According to PBEsol, HfZrTi2O8 (space group Imm2) has an average distance d$_{avg}$ from Zr to the 6 nearest atoms of 2.082 Å.